r2SCAN on HSE06 geometries run on hexagonal lanthanum oxide in P-3m1, No. 164, silicon-on-lanthanum substitution next to a strontium-on-lanthanum substitution (SiLa–SrLa), charge +1, spin 1/2, about C1 symmetry, nucleus: La with 7 O at 2.33 to 2.69 Å, 2.61 Å from the atom with the most spin (remark: a lower, rearranged state exists; the isotropic part lacks core polarization) finished: isotropic hyperfine constant a_iso of ¹³⁹La = 15.4 MHz, anisotropic ¹³⁹La hyperfine coupling constant b (A∥ = a + 2b) = 32.3 MHz